Calculated properties

Sr3Ga2O6 in R-3c by r²SCAN+U (remark: with most of the surface rearranged) → Wulff-averaged surface energy 1.05 J/m², surface area fraction of the dominant form on the equilibrium crystal shape 30 %, particle flatness (Wulff model) 1.01, elongation ratio of the Wulff shape 1, Wadell sphericity of the Wulff polyhedron 0.947, E_form (5 nm NP) -2.590 eV/atom
SrPd5 intermetallic in P6/mmm, hexagonal by DFT-PBEsol → Wulff-averaged surface energy 1.491 J/m², surface area fraction of the dominant form on the equilibrium crystal shape 29 %, particle flatness (Wulff model) 1, elongation ratio of the Wulff shape 1.14, Wadell sphericity of the Wulff polyhedron 0.98, E_form (5 nm NP) -0.137 eV/atom
lanthanum zinc nickel oxide (La2ZnNiO6) in P21/c, monoclinic by r²SCAN+U → Wulff-averaged surface energy 1.34 J/m², surface area fraction of the dominant form on the equilibrium crystal shape 35 %, particle flatness (Wulff model) 1.07, elongation ratio of the Wulff shape 1.024, Wadell sphericity of the Wulff polyhedron 0.92, E_form (5 nm NP) -2.425 eV/atom
CaCuAs2O7 in P21/c, monoclinic by DFT-r2SCAN → Wulff-averaged surface energy 0.662 J/m², surface area fraction of the dominant form on the equilibrium crystal shape 33 %, particle flatness (Wulff model) 1.25, elongation ratio of the Wulff shape 1.11, E_form (5 nm NP) -1.626 eV/atom
Fe8Ga intermetallic in R-3, rhombohedral by DFT-r2SCAN → Wulff-averaged surface energy 2.38 J/m², particle flatness (Wulff model) 1, elongation ratio of the Wulff shape 1.006, Wadell sphericity of the Wulff polyhedron 0.97, E_form (5 nm NP) 0.155 eV/atom
Sc10Ge3Sb3 in Amm2, orthorhombic by r²SCAN+rVV10 → Wulff-averaged surface energy 1.43 J/m², surface area fraction of the dominant form on the equilibrium crystal shape 20 %, particle flatness (Wulff model) 1.161, elongation ratio of the Wulff shape 1.06, Wadell sphericity of the Wulff polyhedron 0.96, E_form (5 nm NP) -0.712 eV/atom
ordered Ba0.25Sr0.75 in Pm-3m, cubic by DFT-PBEsol → Wulff-averaged surface energy 0.387 J/m², surface area fraction of the dominant form on the equilibrium crystal shape 44 %, particle flatness (Wulff model) 1, elongation ratio of the Wulff shape 1, Wadell sphericity of the Wulff polyhedron 0.94, E_form (5 nm NP) 0.174 eV/atom
Ca2Ag2Hg intermetallic in P4/mbm, tetragonal by r²SCAN+rVV10 → Wulff-averaged surface energy 0.795 J/m², surface area fraction of the dominant form on the equilibrium crystal shape 29 %, particle flatness (Wulff model) 1, elongation ratio of the Wulff shape 1.06, Wadell sphericity of the Wulff polyhedron 0.96, E_form (5 nm NP) -0.179 eV/atom
zirconium lead carbide (Zr3PbC) in Cmcm, orthorhombic by r²SCAN+rVV10 → Wulff-averaged surface energy 1.87 J/m², surface area fraction of the dominant form on the equilibrium crystal shape 29 %, particle flatness (Wulff model) 1.21, elongation ratio of the Wulff shape 1.03, Wadell sphericity of the Wulff polyhedron 0.93, E_form (5 nm NP) -0.409 eV/atom
CeB2C2 in P4/mbm, tetragonal by DFT-PBEsol → Wulff-averaged surface energy 1.74 J/m², surface area fraction of the dominant form on the equilibrium crystal shape 58 %, particle flatness (Wulff model) 1.28, elongation ratio of the Wulff shape 1, E_form (5 nm NP) -0.287 eV/atom
Ta8Os in R-3 by DFT-r2SCAN → Wulff-averaged surface energy 2.801 J/m², particle flatness (Wulff model) 1, elongation ratio of the Wulff shape 1.01, Wadell sphericity of the Wulff polyhedron 0.95, E_form (5 nm NP) 0.226 eV/atom
Sr2CuAl7 intermetallic in P4mm, tetragonal by r²SCAN+rVV10 → Wulff-averaged surface energy 1.14 J/m², surface area fraction of the dominant form on the equilibrium crystal shape 36 %, particle flatness (Wulff model) 1, elongation ratio of the Wulff shape 1.09, Wadell sphericity of the Wulff polyhedron 0.96, E_form (5 nm NP) -0.101 eV/atom
Nb2CH2 in P-3m1, face: (0 0 1) by DFT-PBEsol → Wulff-averaged surface energy 1.53 J/m², surface area fraction of the dominant form on the equilibrium crystal shape 69 %, particle flatness (Wulff model) 1.49, elongation ratio of the Wulff shape 1, Wadell sphericity of the Wulff polyhedron 0.82, E_form (5 nm NP) -0.392 eV/atom
lithium nickel niobium oxide (Li5NiNb6O18) in P3, trigonal by DFT-r2SCAN → Wulff-averaged surface energy 0.94 J/m², surface area fraction of the dominant form on the equilibrium crystal shape 78 %, particle flatness (Wulff model) 1, elongation ratio of the Wulff shape 1.07, Wadell sphericity of the Wulff polyhedron 0.87, E_form (5 nm NP) -2.588 eV/atom
thallium gold oxide (TlAuO2) in R-3m, rhombohedral by DFT-PBEsol → Wulff-averaged surface energy 0.502 J/m², surface area fraction of the dominant form on the equilibrium crystal shape 77 %, particle flatness (Wulff model) 1, elongation ratio of the Wulff shape 1.73, Wadell sphericity of the Wulff polyhedron 0.83, E_form (5 nm NP) -0.351 eV/atom
Zr6C2N in P-3m1, trigonal by DFT-r2SCAN → Wulff-averaged surface energy 1.888 J/m², particle flatness (Wulff model) 1.05, elongation ratio of the Wulff shape 1, E_form (5 nm NP) -0.662 eV/atom
YPdPb intermetallic in P-62m, hexagonal by DFT-r2SCAN → Wulff-averaged surface energy 0.962 J/m², surface area fraction of the dominant form on the equilibrium crystal shape 68 %, particle flatness (Wulff model) 1.11, elongation ratio of the Wulff shape 1, Wadell sphericity of the Wulff polyhedron 0.94, E_form (5 nm NP) -0.639 eV/atom
Sc2CuAl3 in P63/mmc by DFT-r2SCAN → Wulff-averaged surface energy 1.54 J/m², surface area fraction of the dominant form on the equilibrium crystal shape 31 %, particle flatness (Wulff model) 1, elongation ratio of the Wulff shape 1.09, Wadell sphericity of the Wulff polyhedron 0.98, E_form (5 nm NP) -0.311 eV/atom
Zr4CN3 in C2/m, monoclinic by DFT-r2SCAN → Wulff-averaged surface energy 1.64 J/m², particle flatness (Wulff model) 1.005, elongation ratio of the Wulff shape 1.01, Wadell sphericity of the Wulff polyhedron 0.81, E_form (5 nm NP) -1.557 eV/atom
V7In intermetallic in I4/mmm, tetragonal, face: (0 0 1) by DFT-PBEsol → Wulff-averaged surface energy 2.33 J/m², surface area fraction of the dominant form on the equilibrium crystal shape 22 %, particle flatness (Wulff model) 1.12, elongation ratio of the Wulff shape 1, Wadell sphericity of the Wulff polyhedron 0.96, E_form (5 nm NP) 0.311 eV/atom
Cu2CdSiSe4 in Pmn21 by DFT-PBEsol → Wulff-averaged surface energy 0.29 J/m², surface area fraction of the dominant form on the equilibrium crystal shape 44 %, particle flatness (Wulff model) 1.52, E_form (5 nm NP) -0.305 eV/atom
Lu2ZrO5 in C2/c by DFT-r2SCAN → Wulff-averaged surface energy 1.345 J/m², surface area fraction of the dominant form on the equilibrium crystal shape 36 %, particle flatness (Wulff model) 1.15, elongation ratio of the Wulff shape 1, Wadell sphericity of the Wulff polyhedron 0.92, E_form (5 nm NP) -3.614 eV/atom
Ni3Ir intermetallic in I4/mmm, tetragonal by DFT-r2SCAN → Wulff-averaged surface energy 2.26 J/m², particle flatness (Wulff model) 1, elongation ratio of the Wulff shape 1.02, Wadell sphericity of the Wulff polyhedron 0.92, E_form (5 nm NP) 0.227 eV/atom
Fe3Zn2 intermetallic in I4/mmm, tetragonal by DFT-r2SCAN → Wulff-averaged surface energy 1.50 J/m², surface area fraction of the dominant form on the equilibrium crystal shape 33 %, particle flatness (Wulff model) 1.407, elongation ratio of the Wulff shape 1, Wadell sphericity of the Wulff polyhedron 0.90, E_form (5 nm NP) 0.198 eV/atom
MnFeAl intermetallic in Pmmm, orthorhombic by DFT-r2SCAN → Wulff-averaged surface energy 1.80 J/m², particle flatness (Wulff model) 1.02, elongation ratio of the Wulff shape 1.04, Wadell sphericity of the Wulff polyhedron 0.93, E_form (5 nm NP) 0.052 eV/atom
strontium aluminum germanide (Sr2AlGe3) in Pnma, orthorhombic by DFT-PBEsol → Wulff-averaged surface energy 0.74 J/m², surface area fraction of the dominant form on the equilibrium crystal shape 28 %, particle flatness (Wulff model) 1.154, elongation ratio of the Wulff shape 1.02, Wadell sphericity of the Wulff polyhedron 0.95, E_form (5 nm NP) -0.385 eV/atom
Zr2CdIn intermetallic in P4/mmm, tetragonal by DFT-r2SCAN → Wulff-averaged surface energy 1.50 J/m², surface area fraction of the dominant form on the equilibrium crystal shape 46.7 %, particle flatness (Wulff model) 1, elongation ratio of the Wulff shape 1.1, Wadell sphericity of the Wulff polyhedron 0.95, E_form (5 nm NP) -0.046 eV/atom
Sc2BiSe in P63/mmc by DFT-r2SCAN → Wulff-averaged surface energy 0.78 J/m², surface area fraction of the dominant form on the equilibrium crystal shape 41 %, particle flatness (Wulff model) 1, elongation ratio of the Wulff shape 1.2, Wadell sphericity of the Wulff polyhedron 0.94, E_form (5 nm NP) -1.167 eV/atom
titanium vanadium carbide (Ti2V2C3) in R-3m, rhombohedral by DFT-r2SCAN → Wulff-averaged surface energy 2.22 J/m², surface area fraction of the dominant form on the equilibrium crystal shape 67.6 %, particle flatness (Wulff model) 1, elongation ratio of the Wulff shape 1.02, Wadell sphericity of the Wulff polyhedron 0.88, E_form (5 nm NP) -0.604 eV/atom
Ti3CSe in Cmcm, orthorhombic by DFT-r2SCAN → Wulff-averaged surface energy 1.51 J/m², surface area fraction of the dominant form on the equilibrium crystal shape 38 %, particle flatness (Wulff model) 1.448, elongation ratio of the Wulff shape 1.27, Wadell sphericity of the Wulff polyhedron 0.88, E_form (5 nm NP) -0.840 eV/atom
ruthenium niobium oxide (RuNbO4) in Cmmm, orthorhombic by DFT-r2SCAN → Wulff-averaged surface energy 1.11 J/m², particle flatness (Wulff model) 1.374, elongation ratio of the Wulff shape 1, Wadell sphericity of the Wulff polyhedron 0.91, E_form (5 nm NP) -1.932 eV/atom
ordered Mg0.4Zn0.6 in R-3m, rhombohedral by DFT-r2SCAN → Wulff-averaged surface energy 0.90 J/m², surface area fraction of the dominant form on the equilibrium crystal shape 21 %, particle flatness (Wulff model) 1.159, elongation ratio of the Wulff shape 1, Wadell sphericity of the Wulff polyhedron 0.96, E_form (5 nm NP) -0.020 eV/atom